Simulation summary

* Cs3MoO3F3 in R3, Nb atom occupying a Mo lattice site, 1-in-4 replacement: HISS calculated max. energy gap near EF 3.750 eV, calculated gap between the highest occupied and lowest unoccupied levels 2.000 eV, net spin magnetization integrated over the cell 1 Bohr magnetons, largest on-site spin moment 0.374 Bohr magnetons